Calculated properties

bare Rh(111), band of the antisymmetric C-H stretch of CH3 bonded to O (2 modes per cell) at the reacting site before the step OMe* + H* → MeOH (earlier: MeOH dissociates at a bond to H), 1.0 nm² cell by rev-vdW-DF2 (remark: such values missed their lab check in r2SCAN+rVV10) -> harmonic wavenumber (intensity-weighted mean) 3007 cm-1
ferroelectric orthorhombic hafnium oxide, Y_{Hf}-Al_{Hf} complex, charge -1, spin 1/2, about C1 symmetry, nucleus: Hf with 7 O at 2.06 to 2.30 Å, 3.58 Å from the atom with the most spin by DD-PBE0 on HSE06 geometries (remark: this charge is never the stable one; the electron may be partly the host's own; the isotropic part lacks core polarization) -> isotropic ¹⁷⁷Hf hyperfine coupling a -4.71 MHz, axial ¹⁷⁷Hf hyperfine coupling b (A∥ = a + 2b) 0.33 MHz
F absorbed interstitially just under the Si-terminated NiSi₂(111) surface, F coverage 5.9 atoms/nm² (3 per cell), most weakly bound atom at its most stable subsurface site within 2.58 Å of the surface, the rest staying adsorbed by rev-vdW-DF2 (remark: this method missed its lab check on pure metals) -> energy relative to F on the surface 3.11 eV
carbon dangling bond (three silicon neighbors) with added sulfur near the interface between SiO₂ and the polar faces of 4H-SiC, 4H-SiC(0001̄) C-face/SiO₂, interface no. 2, 1.0 Å on the semiconductor side by r2SCAN (remark: one site in one model; the site was built around H, so may be tight; a lower structure may be missing; not checked against measurements) -> binding energy (positive if bound) relative to a free S atom (charge 0 before and after) 1.87 eV, binding energy (positive if bound) relative to a free S atom (charge -1 before and after) 2.01 eV, binding energy (positive if bound) relative to a free S atom (Fermi level at the VBM of 4H-SiC) 2.15 eV, binding energy (positive if bound) relative to a free S atom (Fermi level at mid-gap of 4H-SiC) 1.94 eV, binding energy (positive if bound) relative to a free S atom (Fermi level at the CBM of 4H-SiC) 2.01 eV
(112̄0)-oriented AlN surface, otherwise free of adsorbates, reaction C2H5* + H* → C2H6(g) (recombinative desorption) at two bonded surface atoms (Al-C2H5 and N-H), simulation cell of area 1.07 nm² by r2SCAN+rVV10 (remark: not checked against measurements) -> reaction energy (to the separated products) 0.70 eV
one additional N atom incorporated in an amorphous TaC matrix, mean across supercells, quantum tunneling not included by RPBE + harmonic transition-state theory on rescaled r2SCAN geometries and vibrations (remark: not checked against measurements; the glass itself settled at a site, which makes this unsure; a cell of the glass isn't fully settled; the settled glass's own saddles weren't calculated, which makes the barrier unsure; a most stable site has a host atom moved to another place, and a lower one may have been missed; the chain of hops may not join up in DFT; a site's energy may be too low, if the glass itself settled; an unconverged hop may be higher; for H in metallic glasses such barriers are mostly above the measured ones; a learned potential made the glass; may be off by several orders of magnitude) -> log10 of the diffusivity in m²/s (25 °C) -65.9, log10 of the diffusivity in m²/s (100 °C) -54.0, log10 of the diffusivity in m²/s (400 °C) -33.0
m-zirconia, C_{O}-Al_{Zr} complex, most stable geometry for each charge state by HSE06 (remark: not checked against measurements) -> lowest principal value of the elastic dipole (positive if it expands the crystal) (charge +1, Fermi level at the valence band top) -7.9 eV, middle principal value of the elastic dipole (positive if it expands the crystal) (charge +1, Fermi level at the valence band top) -2.4 eV, highest principal value of the elastic dipole (positive if it expands the crystal) (charge +1, Fermi level at the valence band top) 8.1 eV
tetragonal (P42/nmc) ZrO2 with Ge on 6.25% of the cation sites and Sn on 6.25% of the cation sites, stress-free, one quasi-random Zr28Ge2Sn2O64 cell by r2SCAN+rVV10 (remark: not checked against measurements) -> shortest edge of the pseudocubic cell 5.063 Å, middle edge of the pseudocubic cell 5.071 Å, longest edge of the pseudocubic cell 5.237 Å
isolated Ga atom adsorbed on the basal plane of single-layer 1T-PtS₂ by HSE06+D3(BJ)//r2SCAN+rVV10 (remark: the same calculation in r2SCAN+rVV10 missed its lab check on metal adatoms; D3's coefficients switch near this geometry; may depend on the cell and k-mesh) -> adsorption energy from the free atom (negative if bound) -1.778 eV
a-In–Ga–Zn–O with cation ratio In:Ga:Zn = 3:2:1, Ga atom (bonded to 4 O; 3.58 Å from the defect) at an O vacancy (charge +2; the missing O was bonded to 2 In, 1 Ga and 1 Zn; nearest metals In at 2.3 Å, In at 2.3 Å, Ga at 2.3 Å, Zn at 2.4 Å and Ga at 3.6 Å) by LAK on r2SCAN geometries (remark: such values missed their lab check; a learned potential made the glass; includes a lasting rearrangement of the glass) -> quadrupole coupling C_Q of ⁷¹Ga 25.2 MHz
indium gallium oxide (amorphous, 3 In per 1 Ga), O atom (neighbours In at 2.12 Å (which has 5 O), In at 2.21 Å (5 O), In at 2.21 Å (6 O), In at 2.23 Å (6 O); 2.67 Å from the defect) at an O vacancy (charge 0; the missing O was bonded to 4 In; nearest metals In at 1.8 Å, In at 2.0 Å, In at 2.4 Å, In at 2.6 Å and In at 3.3 Å), broadened by 1 eV, energy scale aligned to the experimental peak of ZnO by LAK with a full core hole on r2SCAN geometries (remark: such values missed their lab check; a learned potential made the glass; it may ionize in a larger cell) -> onset of the O K-edge absorption (where the cross-section reaches 0.25 Mb) 531.49 eV, centroid of the O K-edge absorption (over 528 to 548 eV) 538.35 eV, peak energy of the O K-edge absorption (1st of 2 peaks) 533.5 eV, peak energy of the O K-edge absorption (2nd of 2 peaks) 538.2 eV
anatase (titanium dioxide), point defect Zn_{Ti}, charge -1, spin 1/2, about C2v symmetry, nucleus: Zn with 6 O at 2.01 to 2.21 Å, part of the defect, 2.21 Å from the atom with the most spin by HSE06 (remark: this charge is never the stable one) -> quadrupole coupling eQVzz/h of ⁶⁷Zn 12.5 MHz, field-gradient asymmetry η 0.42, net spin on the atom (in its Voronoi cell) 0.000 electrons, net s spin on the atom (in its PAW sphere) -0.002 electrons, net p spin on the atom (in its PAW sphere) -0.002 electrons, net d spin on the atom (in its PAW sphere) 0.004 electrons